Simulation summary

Cd_Zn in intermetallic La13Zn2 (P-1) (1 in every 4 substituted) was studied in r2SCAN, where its cell parameter a equals 6.730 Å, its lattice parameter b equals 8.956 Å, its c lattice constant equals 9.479 Å, its mean distance between the dopant and its 8 nearest neighbours equals 3.401 Å and its ΔV_atom/V_atom equals 0.753 %.